DFT results

Crystal  Symmetry  System  Functional  Result
hcp Re  P63/mmc  +3% biaxial strain in the (10-10) plane, other dimensions held  PBEsol  average distance from each atom to its closest neighbor 2.771 Å; d<sub>min</sub>(Re–first shell) 2.771 Å; maximum first-shell bond length around rhenium 2.833 Å
ordered Ba<sub>0.25</sub>Sr<sub>0.75</sub>F<sub>2</sub>  Pm-3m, cubic  -  PBEsol  incompressibility 70 GPa